PET-MAD-S 1.6 (machine-learned potential) predicts that the (001) facet of RbAuBr₄ in P2₁/c, monoclinic (17.5 Å thick film) has a surface energy of 0.11 J/m2.

DFT-PBEsol gives the (112̄0) facet of LaPtBi in P6₃mc, hexagonal (7.1 Å thick film) a surface energy of 1.04 J/m2.

DFT (r2SCAN) gives the (101) surface of InBi in P4/nmm (13.8 Å film) (remark: doubtful: it includes the strain energy of another functional's geometry) a surface energy of 0.33 J/m2.

MACE-MPA-0 (machine-learned potential) gives the (001) facet of CoGa₂Al₆ in Immm, orthorhombic (18.7 Å thick film) a surface energy of 0.82 J/m2.

DFT (r2SCAN) predicts that the (110) facet of Mg₄In₃Ga₂ in C2/m, monoclinic (8.0 Å thick film) (remark: doubtful: the cells may differ in a second way, such as a distortion that only some of them made, so their differences needn't come from the stated change) has a surface energy of 0.57 J/m2.

DFT (r2SCAN) gives the (100) facet of TaCo₂Al₅ in I4/mmm, tetragonal (7.8 Å thick film) a surface energy of 2.34 J/m2.

r²SCAN+D3(BJ) gives the (001) facet of LaPdGe₂ in Cmcm, orthorhombic (6.6 Å thick film) a surface energy of 1.29 J/m2.

DFT-PBEsol gives the (110) facet of CaYCu₂Ga₄ in Amm2, orthorhombic (5.3 Å thick film) a surface energy of 1.37 J/m2.